Calculated properties

When the Al(Si)-H(i) complex in zircon (ZrSiO4) (charge +1, spin 1/2, about C1 symmetry, nucleus: Zr with 8 O at 2.06 to 2.32 Å, 2.23 Å from the atom with the most spin) is calculated with PBEsol on HSE06 geometries (remark: the isotropic part is numerically unsure by about 3 MHz; the isotropic part lacks core polarization), the ⁹¹Zr Fermi contact term A_iso is 5.26 MHz.
When the Hf(Zr)-Ti(Zr) complex in monoclinic zirconium oxide (charge -1, spin 1/2, about C1 symmetry, nucleus: Zr with 7 O at 2.06 to 2.29 Å, 3.43 Å from the atom with the most spin) is calculated with HSE06 hybrid DFT (remark: hardly checked against measurements for such a metal; the isotropic part is numerically unsure by about 3 MHz; the isotropic part lacks core polarization), the ⁹¹Zr Fermi contact term A_iso is -4.22 MHz.
When the La(Zr)-Sr(Hf) complex in ordered Hf0.5Zr0.5O2 (#7) (polar orthorhombic phase, Hf and Zr in alternate (001) planes, charge 0, spin 1/2, about C1 symmetry, nucleus: Zr with 8 O at 2.03 to 2.59 Å, 2.2 Å from the atom with the most spin) is calculated with DD-PBE0 on HSE06 geometries (remark: the defect's images may have set the spin's place; the isotropic part is numerically unsure by about 3 MHz; the isotropic part lacks core polarization), the ⁹¹Zr Fermi contact term A_iso is 11.4 MHz.
When Si on Hf's site next to Zr on Hf's site in HfO2 (Pca21) (charge -1, spin 1/2, about C1 symmetry, nucleus: Zr with 7 O at 2.06 to 2.26 Å, part of the defect, 3.26 Å from the atom with the most spin) is calculated with PBEsol on HSE06 geometries (remark: the isotropic part is numerically unsure by about 3 MHz; the electron may be partly the host's own; the isotropic part lacks core polarization), the ⁹¹Zr Fermi contact term A_iso is 2.85 MHz.